DFT results

Compound; System; Method; Remark; Activation barrier from the adsorbed state [eV]; Apparent activation energy relative to the separated reactants [eV]
a-SiO₂ (4.1 OH/nm²); "reaction BuCCH → C6H10(HO)* (in which the surface's Si-O bond parts, with what it took from the surface in brackets; BuCCH = 1-hexyne), surface cell area 1.45 nm²"; optB88-vdW//r²SCAN+rVV10; "r2SCAN+rVV10 missed its lab check on barriers; one patch of a glass that a learned potential made; the slab has a lower form"; 2.40; 1.26